Calculated properties

## trigonal Lu4Ag3LiTe8 (P-3m1)
LDA results
remark: doubtful: it includes the strain energy of another functional's geometry
energy relative to the composition-weighted average of LiLuTe2 and AgLuTe2 in their P-3m1 forms: -8.970 meV per atom